Calculated properties

compound  space group  case  method  remark  result
Be2HgZnSe4  Cm  -  hybrid DFT (HSE06)  -  a-axis length 13.15 Å; b 3.896 Å; c 6.780 Å; crystallographic density D_x 5.818 g/cc; mean nearest-neighbour distance 2.311 Å; conventional unit cell angle β 99.75 °
RbBeCl3  Cmc21  uniaxial [001] strain of +2.4%, laterally clamped  hybrid DFT (HSE06)  -  calculated electronic band gap 6.65 eV
Ag3NbS3Se  R3m  -  DFT (r2SCAN)  -  direction-averaged hole mass m_h (harmonic mean) 0.744 m_e
Ca2Au2AsBi  P3m1  -  hybrid DFT (HSE06)  -  density of states within about 0.2 eV of the Fermi energy 0.058 states/eV per atom; Hill-averaged shear modulus G_H 24.31 GPa; VRH-averaged elastic modulus E 62.20 GPa; stiffness matrix element C11 121.8 GPa; stiffness matrix element C12 71.85 GPa; stiffness matrix element C13 26.64 GPa
ReRh2  Cmcm  (010)-plane biaxial strain: -1%  DFT (r2SCAN)  without LO-TO splitting  ω_max(Γ) 273 cm-1
Mg3Hf2ZrIr3Al3  Imm2  -  DFT-PBEsol  -  bulk modulus B_0 153 GPa
GaInAsSb  P3m1  -  BEEF-vdW  -  frequency of the lowest Γ-point optical mode (negative values denote imaginary frequencies) 25.35 cm-1
Ag6Zn  C2/m  -  hybrid DFT (HSE06)  -  calculated electronic band gap 0.00 eV